compound, symmetry, system, method, remark, result
YBiGaN3, P3m1, -, DFT (LDA), -, direction-averaged hole mass mh (harmonic mean) 0.283 m_e
B2 LiMg, -, -, r2SCAN+D3(BJ), -, mean atomic volume 19.6 Å³ per atom
As2In5Sb3, I-4m2, "-2.25% (001) biaxial strain, out-of-plane dimension fixed", DFT-PBE, doubtful, E(ε) − E(0) 10.35 meV atom⁻¹
GeO5W, I4mm, -, HSE06@PBE, -, calculated direct band gap 4.012 eV
MoS4W, -, "sheet, in the WMoSe4 lattice", DFT (r2SCAN), -, ionization potential (IP) 5.78 eV
Pb2SnRuO6, P4/mmm, at 12 GPa, DFT-PBEsol, -, DOS within ~0.2 eV of EF 0.368 states/eV per atom; spin polarisation near the Fermi level -3.56 %; largest local magnetic moment (spin contribution) 0.441 μB
B8MoW3, P3m1, -, DFT-PBE, -, mean atomic volume 9.2 Å³ per atom
Mg3Hf2O7, Cmc21, -, SevenNet-0 (machine-learned potential), without LO-TO splitting, highest phonon wavenumber at q = 0 (without LO–TO splitting) 718 cm^-1